First-principles data

ZnTe (F-43m), Rh substituting for Zn, 1 in 16
functional: PBEsol+SOC
remark: doubtful: the moment doesn't fit the electron count, so bands are partly filled on this k-mesh
net spin moment of the cell: 2.54 μB
largest spin moment on one atom: 1.226 μB
largest orbital moment on one atom, in size: 0.194 μB

Sc₂Pd₅Al (No. 55), cobalt at the palladium position (next to 2 Al, 7 Pd and 4 Sc), on 1 of 20 sublattice sites
functional: r²SCAN
lattice constant a: 5.573 Å
lattice constant b: 10.91 Å
lattice constant c: 4.102 Å
mean distance from the doped site to its 13 nearest neighbours: 2.808 Å
change in volume per atom: -1.134 %

Y2TaNbO8 (C2)
functional: r²SCAN
theoretical band gap: 4.13 eV

RbCrCl₃ (No. 15)
functional: PBEsol+DMFT
remark: not the ground state
largest lasting moment of a d shell in the paramagnet: 3.943 μB
largest instantaneous moment of a d shell: 3.995 μB

HfIn2, (010) film, about 14 Å thick
functional: optB86b-vdW
work function: 4.07 eV

NiAgIn4 (P4/mmm), neutral Ag vacancy, 24-atom cell, from the pure elements
functional: GGA-PBEsol
defect formation energy: 0.56 eV

AuZn4Ga (P4/mmm), Ge substituting for Ga, 1 in 4
functional: r2SCAN+D3(BJ)
density of states within about 0.4 eV of the Fermi level: 0.224 states/eV per atom

NiAuSn₃ (No. 14)
functional: r2SCAN+rVV10
density of states within about 0.4 eV of the Fermi level: 0.412 states/eV per atom